DFT results

ωB97X-D3(BJ) run on gaseous Ge(NH2)⁺, singlet, cation of: amidogermanium finished: d(Ge–N) = 1.757 Å
B3LYP-D4/C-PCM run on third transition state in the aqueous cleavage of the Ge-N bond of Ge(OH)3-NH2 (a cluster model of the oxidised surface of a nitride of Ge) by acid hydrolysis with H3O⁺, 3 further explicit waters, etchant at 1 mol/L, associative path; at this point: Ge-N breaks finished: Ge–N(leaving group) distance = 3.052 Å, magnitude of the imaginary vibrational frequency = 140 cm^-1
B3LYP-D4/C-PCM run on second intermediate in the aqueous cleavage of the Ge-N bond of Ge(OH)3-NH2 (a cluster model of the oxidised surface of a nitride of Ge) by F⁻, 3 further explicit waters, etchant at 1 mol/L, associative path; at this point: adduct finished: Ge–N(leaving group) distance = 2.035 Å, internuclear separation R(Ge–F) of the new bond = 1.875 Å, entering group–reaction centre–leaving group bond angle = 174 degrees
B3LYP-D4/C-PCM run on the second intermediate in the aqueous cleavage of the Ge-N bond of Ge(OH)3-NHGe(OH)3 (a cluster model of the oxidised surface of a nitride of Ge) by HF, 3 further explicit waters, etchant at 1 mol/L, associative path; at this point: adduct finished: Ge–N(leaving group) distance = 2.044 Å, internuclear separation R(Ge–F) of the new bond = 1.852 Å, entering group–reaction centre–leaving group bond angle = 179 degrees
B3LYP-D4/C-PCM run on third intermediate in the aqueous cleavage of the Ge-N bond of Ge(OH)3-NH2 (a cluster model of the oxidised surface of a nitride of Ge) by F⁻, 3 further explicit waters, etchant at 1 mol/L, associative path; at this point: adduct finished: Ge–N(leaving group) distance = 2.098 Å, internuclear separation R(Ge–F) of the new bond = 1.890 Å, entering group–reaction centre–leaving group bond angle = 169 degrees
B3LYP-D4/C-PCM run on the intermediate in the aqueous cleavage of the Ge-N bond of Ge(OH)3-NHGeH3 (a cluster model of germanium oxynitride) by HCl, 3 further explicit waters, etchant at 1 mol/L, its parts already together, associative path; at this point: adduct finished: Ge–N(leaving group) distance = 1.989 Å, internuclear separation R(Ge–Cl) of the new bond = 2.408 Å, entering group–reaction centre–leaving group bond angle = 179 degrees
B3LYP-D4/C-PCM run on second transition state in the aqueous cleavage of the Ge-N bond of Ge(OH)3-NHGe(OH)3 (a cluster model of the oxidised surface of a nitride of Ge) by water, 3 further explicit waters, in pure water, associative path; at this point: 2 H transfers finished: Ge–N(leaving group) distance = 1.975 Å, magnitude of the imaginary vibrational frequency = 729 cm^-1
PBE0-D3(BJ) run on gaseous Ge(NMe2) finished: Ge-L bond length (L bound through N) = 1.818 Å, intrinsic atomic orbital partial charge on the central germanium = 0.18 e, Bader charge of the central Ge atom = 0.49 e
PBE0-D3(BJ) run on gaseous Ge(NMe2)4 finished: Ge-L bond length (L bound through N) = 1.830 Å, intrinsic atomic orbital partial charge on the central germanium = 1.30 e, Bader charge of the central Ge atom = 2.19 e
B3LYP-D4/C-PCM run on the second transition state in the aqueous cleavage of the Ge-N bond of Ge(OH)3-NH2 (a cluster model of the oxidised surface of a nitride of Ge) by HCl, 3 further explicit waters, etchant at 1 mol/L, its parts already together, associative path; at this point: Ge-N breaks finished: Ge–N(leaving group) distance = 2.853 Å, magnitude of the imaginary vibrational frequency = 140 cm^-1
ωB97X-D3(BJ) run on gaseous Ge(NH2)2⁺, doublet, cation of: diamidogermanium finished: Ge(center)–N(ligand) distance = 1.776 Å, angle between two Ge–N bonds = 112 degrees
B3LYP-D4/C-PCM run on first transition state in the aqueous cleavage of the Ge-N bond of Ge(OH)3-NH2 (a cluster model of the oxidised surface of a nitride of Ge) by HF2⁻, 3 further explicit waters, etchant at 1 mol/L, associative path; at this point: Ge-F forms finished: Ge–N(leaving group) distance = 1.963 Å, magnitude of the imaginary vibrational frequency = 103 cm^-1, forming Ge–F bond distance = 2.716 Å, entering group–reaction centre–leaving group angle = 162 degrees
PBE0-D3(BJ) run on gaseous Ge(hmds)2, hmds: bis(trimethylsilyl)amido finished: Ge-L bond length (L bound through N) = 1.878 Å, intrinsic atomic orbital partial charge on the central germanium = 0.65 e, Bader charge of the central Ge atom = 1.13 e
B3LYP-D4/C-PCM run on first transition state in the aqueous cleavage of the Ge-N bond of Ge(OH)3-NH2 (a cluster model of the oxidised surface of a nitride of Ge) by acid hydrolysis with H3O⁺, 3 further explicit waters, etchant at 1 mol/L, associative path; at this point: Ge-O forms finished: Ge–N(leaving group) distance = 1.944 Å, magnitude of the imaginary vibrational frequency = 91 cm^-1, forming Ge–O bond distance = 2.908 Å, entering group–reaction centre–leaving group angle = 166 degrees
B3LYP-D4/C-PCM run on the first intermediate in the aqueous cleavage of the Ge-N bond of Ge(OH)3-NHGe(OH)3 (a cluster model of the oxidised surface of a nitride of Ge) by HF2⁻, 3 further explicit waters, etchant at 1 mol/L, associative path; at this point: adduct finished: Ge–N(leaving group) distance = 1.830 Å, internuclear separation R(Ge–F) of the new bond = 1.921 Å, entering group–reaction centre–leaving group bond angle = 91 degrees
ωB97X-D3(BJ) run on gaseous Ge(hmds)⁺, singlet, cation of: (bis(trimethylsilyl)amido)germanium finished: d(Ge–N) = 1.742 Å